r2SCAN run on amorphous InGaZnO4 (cooled at 3 K/ps), O atom (bonded to 2 Ga and 2 Zn; 3.70 Å from the defect) at interstitial H (charge +1; as a hydroxyl; nearest metals In at 2.3 Å, Zn at 2.4 Å, Zn at 2.4 Å, Ga at 2.7 Å and In at 2.8 Å) (remark: not checked against measurements; a learned potential made the glass; includes a lasting rearrangement of the glass; without the cell's charged background, about 0.2 eV higher per unit of positive charge; with the core hole its sign may differ) finished: initial-state O 1s core-level binding energy shift relative to the O average in the defect-free film = 0.40 eV, defect-induced initial-state shift in the O 1s binding energy of the same atom = -0.31 eV